PdLa$_2$Sb$_2$ [P6$_3$mc] by BLYP (remark: doubtful) → average DOS within approximately ±0.4 eV of the Fermi level 0.228 states/eV per atom
InRh$_4$Ca$_2$Sb$_3$ [P$\bar{4}$m2], neutral Va$_{Sb}$ (4-fold site), 30 atoms/cell by r2SCAN → average DOS within approximately ±0.4 eV of the Fermi level 0.564 states/eV per atom